Simulation summary

trigonal HfS2(0001)/hexagonal AlN(0001)A interface
functional: r2SCAN+rVV10
work of separation: 1.11 J/m²
shortest distance across: 1.69 Å
interface dipole: 1.32 eV

tetragonal CuGaSe2(101)/rhombohedral MoS2(0001) interface
functional: r2SCAN+rVV10
work of separation: 0.26 J/m²
shortest distance across: 2.27 Å
interface dipole: 0.26 eV

I4/mcm Nb5Si3(110) on F-43m InP(110)
functional: r2SCAN+rVV10
remark: this method failed a lab check: work of separation
work of separation: 2.52 J/m²

tetragonal ZrSiSe(001)/rosiaite-type PbSb2O6(10-12) interface
functional: r2SCAN+rVV10
remark: this method failed a lab check: work of separation
work of separation: 0.80 J/m²